{"compound": "Ni2PtPd3Si3", "space_group": "Amm2", "method": "DFT (PBE)", "remark": "doubtful: it includes the strain energy of another functional's geometry", "mixing enthalpy with respect to Amm2 PtPdSi and Amm2 NiPdSi [meV/atom]": 23.05}
{"compound": "orthorhombic NiPt₂Pd₃Si₃", "space_group": "#38", "method": "DFT (PBE)", "remark": "doubtful: it includes the strain energy of another functional's geometry", "mixing enthalpy with respect to Amm2 PtPdSi and Amm2 NiPdSi [meV/atom]": -27.39}